First-principles data

Task: estimate the r2SCAN meta-GGA result for TiAs<sub>2</sub> (space group P4/nmm, No. 129).
Answer: density 6.42 g/cm3, energy above the lowest-energy combination of other phases 75 meV atom⁻¹, cohesive energy 4.11 eV per atom and D(E<sub>F</sub>) 0.42 per eV per atom

Q: What does r2SCAN meta-GGA give for Y3MnNi8 (space group R-3m)?
A: The magnetic moment per atom is 0.43 μ_B/atom.

Q: What does r2SCAN+U give for FeTcF<sub>6</sub> (space group P-1, No. 2)?
A: The maximum local moment m<sub>max</sub> is 3.48 Bohr magnetons, the saturation magnetic polarisation J<sub>s</sub> is 0.11 T and the ferromagnetic stabilization energy relative to the lowest competing magnetic order is -28.6 meV per magnetic atom.

Q: What does G0W0@r2SCAN (with r2SCAN's spin-orbit coupling added) give for IrSeI (space group F-43m, No. 216)?
A: The calculated G0W0+SOC direct band gap is 1.66 eV and the calculated difference between the direct and fundamental band gaps (G0W0+SOC) is 0.00 eV.

Q: What does r2SCAN meta-GGA give for Pr<sub>3</sub>ZnBi<sub>5</sub> (space group P6<sub>3</sub>/mcm, No. 193)?
A: The density is 9.48 g/cm3 and the D(E<sub>F</sub>) is 0.602 per eV per atom.

Q: What does DFT (PBE) give for Cs4HfSe4 (space group P-43m) (no spin)?
A: The calculated band gap is 2.51 eV.

Q: What does r2SCAN meta-GGA give for Be5As2Se2 (space group P-4m2)?
A: The density is 4.11 g/cm3, the energy above the lowest-energy combination of other phases is 8 meV atom⁻¹ and the cohesive energy is 3.82 eV per atom.

Q: What does r2SCAN meta-GGA give for Ba<sub>2</sub>SrIrO<sub>6</sub> (space group R-3, No. 148)?
A: The heat of formation is -2.31 eV per atom.